Calculations on the (100) surface of InGa3AlP5 (Imm2) (5.9 Å film) with r2SCAN yield an ionization potential of 5.5 eV.

Calculations on the (010) surface of Si (P21/m) (7.7 Å film, hydrogen-capped) with HSE06 yield an ionization potential of 5.5 eV.

Calculations on Sn₃Ge₄(001) surface (C2/m, no. 12) (12.8 Å slab, dangling bonds saturated with H) with HISS (remark: doubtful: this k-mesh is coarse for a metal) yield an ionization potential of 4.9 eV.

Calculations on Al₂BP₃(100) surface (Imm2, no. 44) (film thickness 7.2 Å) with PBEsol yield an ionization potential of 5.6 eV.

With LDA, we obtain for AgSbSe(010) surface (Pnma, no. 62) (film thickness 4.3 Å) an ionization potential of 5.1 eV.

With LDA, we obtain for the (100) surface of BeCd3S4 (I-42m) (11.2 Å film) an ionization potential of 6.3 eV.

Calculations on MnCoY₂O₆(010) surface (P2₁/c, no. 14) (film thickness 11.1 Å) with r2SCAN yield an ionization potential of 5.0 eV.

With PBEsol, we obtain for ZnMg₂S₂Se(100) surface (Cmc2₁, no. 36) (film thickness 17.9 Å) an ionization potential of 6.0 eV.

Calculations on SnPbS₂(100) surface (Pmmn, no. 59) (film thickness 8.2 Å) with TASK yield an ionization potential of 4.4 eV.

Calculations on the (110) surface of CdPo (F-43m) (7.1 Å film) with TASK yield an ionization potential of 5.1 eV.

With LDA, we obtain for Zn₂Cd₃S₅(100) surface (C2, no. 5) (film thickness 4.5 Å) an ionization potential of 6.2 eV.

With r²SCAN+D3(BJ)-ATM, we obtain for scheelite-type VScO₄(001) surface (I4₁/a, no. 88) (film thickness 5.3 Å) an ionization potential of 8.2 eV.